Simulation summary

* MgTiPt6 (P4/mmm): PBEsol+DMFT largest lasting moment of a d shell in the paramagnet 0.000 μB, largest instantaneous moment of a d shell 1.560 μB, mass enhancement of the quasiparticles 1.007
* KSc2NbO6 (R3): r2SCAN meta-GGA density 4.124 g/cm³, mean distance to the nearest neighbour 2.051 Å, lattice constant a 5.481 Å, lattice constant c 14.76 Å, mean distance from the Sc site to its 6 nearest neighbours 2.136 Å